Computed values

With rev-vdW-DF2, we obtain for TaI2 adsorbed on the Al-terminated Al3Ta(110) surface pre-covered by 9.3 C nm⁻² (1.4 nm² cell) (remark: the surface itself rearranges; the layer rearranges into a lower form than its reference; a pose with a barely broken bond is lower; an adsorbed state may be short-lived; the layer has a lower arrangement that the search missed; the search may have missed a lower arrangement of the layer; may include a further rebuilding of the surface) a d_min(Ta–Al), adsorbate Ta to surface Al of 2.66 Å, a shortest Ta-Ta bond length at the adsorbate/surface interface of 2.90 Å, a d_min(I–Al), adsorbate I to surface Al of 2.65 Å and a maximum Ta–I bond distance in the adsorbate of 3.29 Å.